DFT results

* Cs$_{5}$AgTe$_{2}$Se [Cccm, No. 66]: HSE06 calculated least direct gap 2.32 eV
* copper aluminum tin sulfide (CuAlSnS$_{4}$) [P222, No. 16]: HSEsol calculated least direct gap 1.66 eV, density 3.81 g/cm³, energy above competing phases 65 meV/atom [observed: CuAlSnS4 (α, cubic): density = 4.08 g/cm³ (direct density measurement)]